Computed values

When S at a subsurface interstitial site of the Ni/Si-terminated NiSi(111) surface (axes b < a < c, 1.3 S atoms/nm², most stable site 2.15 to 4.3 Å deep) is calculated with rev-vdW-DF2 (remark: a host atom moved far off its site; metastable, as a structure with a displaced host atom lies over 1 eV lower), the height h of S above the top atoms of the bare surface is -2.75 Å, the nearest-neighbor S–Ni distance is 2.07 Å, the nearest-neighbor S–Si distance is 2.15 Å and the Bader charge of the sulfur atom is -1.10 e.
When S_Rh in the outermost atomic layer of Rh(111) (S relaxes off the site) is calculated with rev-vdW-DF2, the height h of S above the top atoms of the bare surface is 0.94 Å, the off-center displacement of S is 1.29 Å, the nearest-neighbor S–Rh distance is 2.22 Å, the Bader charge of the sulfur atom is -0.30 e and the largest host-lattice atomic displacement u_max is 0.20 Å.
We ran rev-vdW-DF2 on substitutional S at the Ta site 4.0 Å below the Al-terminated Al3Ta(110) surface (S relaxes off the site) and found that its height h of S above the top atoms of the bare surface is -3.87 Å, its off-center displacement of S is 0.97 Å, its nearest-neighbor S–Al distance is 2.36 Å, its Bader charge of the sulfur atom is -1.93 e and its largest host-lattice atomic displacement u_max is 0.19 Å.
We ran rev-vdW-DF2 on the Al3Sc(111) slab with one S atom substituted at the Sc site 0.2 Å below its Al/Sc-terminated surface (S relaxes off the site) and found that its height h of S above the top atoms of the bare surface is 1.07 Å, its off-center displacement of S is 1.83 Å, its nearest-neighbor S–Al distance is 2.27 Å, its Bader charge of the sulfur atom is -1.43 e and its largest host-lattice atomic displacement u_max is 0.19 Å.